With r2SCAN+rVV10 and HSE06, we obtain for Na6MnTe4 [P63mc] (remark: signs depend on the cell's orientation) a piezoelectric strain coefficient d15 of 9.8 pC/N, a piezoelectric strain coefficient d31 of 7.3 pC/N and a piezoelectric strain coefficient d33 of -20.7 pC/N.

With r2SCAN, we obtain for BaSb₂B₂O₇ [R32, #155] (remark: signs depend on the cell's orientation) a piezoelectric strain coefficient d11 of 1.2 pC/N and a piezoelectric strain coefficient d14 of -11.6 pC/N.

Calculations on Ga₃SiCN₃ [Pm, #6] with r2SCAN (remark: signs depend on the cell's orientation) yield a piezoelectric strain coefficient d31 of 0.0 pC/N, a piezoelectric strain coefficient d32 of -0.4 pC/N, a piezoelectric strain coefficient d33 of -0.1 pC/N and a piezoelectric strain coefficient d35 of -2.3 pC/N.

Calculations on TiFeBi₂O₆ [P1, #1] with r2SCAN+U and HSE06 (remark: signs depend on the cell's orientation) yield a piezoelectric strain coefficient d11 of 0.7 pC/N, a piezoelectric strain coefficient d12 of 17.2 pC/N, a piezoelectric strain coefficient d13 of 1.8 pC/N, a piezoelectric strain coefficient d14 of 54.7 pC/N, a piezoelectric strain coefficient d15 of 127 pC/N and a piezoelectric strain coefficient d16 of 126 pC/N.

With r2SCAN, we obtain for BeMgSe₂ [I4̄2d, #122] (remark: signs depend on the cell's orientation) a piezoelectric strain coefficient d14 of 0.9 pC/N and a piezoelectric strain coefficient d36 of 4.7 pC/N.

With r2SCAN, we obtain for ScAs₃O₉ [Cc, #9] (remark: signs depend on the cell's orientation) a piezoelectric strain coefficient d11 of -0.2 pC/N, a piezoelectric strain coefficient d12 of 2.1 pC/N, a piezoelectric strain coefficient d13 of 0.5 pC/N, a piezoelectric strain coefficient d15 of 0.1 pC/N, a piezoelectric strain coefficient d24 of -6.3 pC/N and a piezoelectric strain coefficient d26 of -0.3 pC/N.

With r2SCAN+rVV10 and r2SCAN, we obtain for Ta₂Bi₂SrO₉ [Cmc2₁, #36] (remark: signs depend on the cell's orientation) a piezoelectric strain coefficient d15 of 46.9 pC/N, a piezoelectric strain coefficient d24 of 1.9 pC/N, a piezoelectric strain coefficient d31 of 0.9 pC/N, a piezoelectric strain coefficient d32 of -0.3 pC/N and a piezoelectric strain coefficient d33 of 4.0 pC/N.

Calculations on ordered Hg₀.₅Zn₀.₅Se₀.₅S₀.₅ [R3m, #160] with r2SCAN+rVV10 and r2SCAN (remark: signs depend on the cell's orientation) yield a piezoelectric strain coefficient d15 of 10.7 pC/N, a piezoelectric strain coefficient d22 of 6.5 pC/N, a piezoelectric strain coefficient d31 of 3.4 pC/N and a piezoelectric strain coefficient d33 of -6.8 pC/N.

Calculations on VNbBaO₆ [P3, #143] with r2SCAN (remark: signs depend on the cell's orientation) yield a piezoelectric strain coefficient d11 of -5.0 pC/N, a piezoelectric strain coefficient d14 of -10.5 pC/N, a piezoelectric strain coefficient d15 of 11.3 pC/N, a piezoelectric strain coefficient d22 of 4.5 pC/N, a piezoelectric strain coefficient d31 of 0.5 pC/N and a piezoelectric strain coefficient d33 of 2.8 pC/N.

Calculations on IrPS [P213] with r2SCAN (remark: signs depend on the cell's orientation) yield a piezoelectric strain coefficient d14 of 0.8 pC/N.

With r2SCAN, we obtain for B4CO4 [I-4] (remark: signs depend on the cell's orientation) a piezoelectric strain coefficient d14 of 1.6 pC/N, a piezoelectric strain coefficient d15 of -2.0 pC/N, a piezoelectric strain coefficient d31 of -1.0 pC/N and a piezoelectric strain coefficient d36 of 1.4 pC/N.

With r2SCAN+rVV10 and r2SCAN, we obtain for Ag2MgSnSe4 [I-42m] (remark: signs depend on the cell's orientation) a piezoelectric strain coefficient d14 of -15.8 pC/N and a piezoelectric strain coefficient d36 of -11.3 pC/N.